Computed values

At the r2SCAN meta-GGA level, Ca3MgNi8O16 in Pm, monoclinic shows a shear modulus μ of 60 GPa and a modulus of elasticity in tension of 163 GPa.

According to r2SCAN+rVV10, Ca2ZrN2 in R-3m, rhombohedral has a shear modulus μ of 28 GPa and a modulus of elasticity in tension of 76 GPa.

According to r2SCAN meta-GGA, CdSiSe2S in C222_1, orthorhombic has a shear modulus μ of 15 GPa and a modulus of elasticity in tension of 38 GPa.

At the r2SCAN meta-GGA level, CoSbSe in P213 shows a shear modulus μ of 85 GPa and a modulus of elasticity in tension of 202 GPa.

At the r2SCAN meta-GGA level, beta-manganese monoboride shows a shear modulus μ of 194 GPa and a modulus of elasticity in tension of 471 GPa.

According to r2SCAN meta-GGA, Li6BeO4 in Pmmn, orthorhombic has a shear modulus μ of 70 GPa and a modulus of elasticity in tension of 167 GPa.

At the r2SCAN meta-GGA level, BaGaBi in P3m1, trigonal shows a shear modulus μ of 19 GPa and a modulus of elasticity in tension of 48 GPa.

At the DFT-LDA level, ScTiH3 in P4/nmm shows a shear modulus μ of 72 GPa and a modulus of elasticity in tension of 181 GPa.